Simulation summary

InGaZnO4 in P2/m, Sn on In's site next to Zn on Ga's site, Ga and Zn ordered in rows, charge 0, on the In site with 6 O at 2.17 to 2.23 Å, atom: Sn with 6 O at 2.08 to 2.13 Å, part of the defect / PBEsol ΔSCF on r2SCAN geometries (remark: such values missed their lab check, which had only other elements) / core-level Sn 3d binding-energy shift (relative to Sn on Ga's site at charge +1) -0.59 eV